crystal; case; theory; outward normal displacement of I at t = 20.59 fs [Å]; outward normal displacement of I at t = 42.59 fs [Å]; outward normal displacement of I at t = 71.19 fs [Å]; outward normal displacement of I at t = 104.19 fs [Å]; outward normal displacement of I at t = 150.39 fs [Å]
H-passivated Si(100)-2×1 (one H on every dimer atom) after H-to-I exchange at an areal density of 1.7 nm⁻²; recoil ejection of I from the surface, 4.348 eV I recoil perpendicular to and away from the surface, outermost site, 1 I–Si surface bond, cell area 1.18 nm², 0 K, one run; r2SCAN molecular dynamics; 0.51; 1.00; 1.53; 2.01; 2.52